Computed values

Task: estimate the r2SCAN+rVV10 result for a vacuum-separated HfO2 (011) slab containing 8 cation layers and constructed from the monoclinic structure (space group P21/c) (with 1 adsorbed HF per face in a 37 Å² surface unit cell) (remark: not checked against measurements; sensitive to the arrangement of H; the k-mesh can miss a band edge).
Answer: bulk-referenced electron affinity (average of the two surfaces) 3.07 eV

Task: estimate the one-shot HSE06 on r2SCAN+rVV10 orbitals and geometries result for a free-standing (010) film of 6 cation layers cut from polar orthorhombic (Pca21) Hf0.5Zr0.5O2 (polar axis c, Hf and Zr in alternate planes, with 1 × (O replaced by NH) on each face per 27 Å² cell) (remark: not checked against measurements; sensitive to the arrangement of H; the k-mesh can miss a band edge).
Answer: electron affinity (E_vac − bulk E_C), higher-E_vac face 1.85 eV and EA (bulk band edge, lower-vacuum-level surface) 1.82 eV